Simulation summary

compound & case & method & remark & tr(ε^S)/3 (static, relative) & clamped out-of-plane static dielectric constant, long axis tilted ~55° and 2-fold axis ~55° from the film normal, the normal lying within the obtuse angle & average high-frequency dielectric constant ε$_{∞}$ & lowest principal static κ at fixed strain & middle eigenvalue of the static dielectric tensor at fixed strain & largest principal static ε$_{r}$ at constant strain \\
\hline
Sn-doped monoclinic HfO$_{2}$ (P21/c) with 6.25% of cation sites substituted & polar-phase (111) in-plane lattice, ε$_{∥}$ = +2%, this phase in its lowest-energy epitaxial orientation, single quasirandom Hf$_{30}$Sn$_{2}$O$_{64}$ supercell & DFT (PBEsol) & not checked against measurements & 19.1 & 19.8 & 5.11 & 15.9 & 20.2 & 21.1 \\